Computed values

Calculations on BaAgCl6 in R-3m, no. 166 with r2SCAN yield an enthalpy of formation of -1.2 eV/atom.
With r2SCAN, we obtain for LaO2 in Immm, no. 71 a lattice constant a of 3.734 Å, a lattice parameter b of 4.409 Å, a c lattice constant of 11.99 Å, a density ρ of 5.750 g/cm^3 and an avg. NN distance rNN of 2.079 Å.
Calculations on NaBaHgAs in F-43m with PET-OMAD-S (machine-learned potential) yield a lowest optical phonon frequency at Γ (imaginary shown as negative) of 55.60 cm⁻¹.
Calculations on MnCoNi2Te8 in C2/m with rVV10 (remark: not the ground state) yield an enthalpy of mixing ΔH_mix from the P2/m end members CoNiTe4 and MnNiTe4 of 6.750 meV/atom, a Hill-averaged Poisson ratio of 0.329, a longitudinal wave speed cL in a polycrystal of 3.087 km s⁻¹, a vt (polycrystal) of 1.560 km s⁻¹ and a Debye temperature ΘD from the average sound velocity of 178.8 K.